DFT results

compound & space group & system & theory & remark & surface energy σ [J/m²] \\
\hline
Th5Be4Ga2Ge2Si3 & P-6m2 & (0001) surface & r²SCAN & - & 0.52 \\
In5Al7S18 & P1 & (101) surface & r²SCAN & - & 0.49 \\
orthorhombic Ti3Cu2La2O10(1 0 0) slab & No. 64 & - & r²SCAN & - & 0.71 \\
hexagonal ThO2 (thorium dioxide) & No. 194 & (20-21) face & r2SCAN+rVV10 & perhaps lowered by a distortion & 0.52 \\